Calculated properties

layered hexagonal (held flat) GaN with Ca on 12.5% of the cation sites and Ge on 12.5% of the cation sites (stress-free, one quasi-random Ga36Ca6Ge6N48 cell) was studied in HSE06 on r²SCAN+rVV10 geometries (remark: not checked against measurements), where its energy relative to the wurtzite phase equals 409.1 meV per formula unit. layered hexagonal phase of AlN containing lithium at 8.33% and titanium at 16.7% of the cation sites, constrained to stay flat (cell and ions relaxed to zero stress, single Al36Ti8Li4N48 SQS cell) was studied in r²SCAN (remark: not checked against measurements), where its energy relative to the wurtzite phase equals 85.2 meV per formula unit.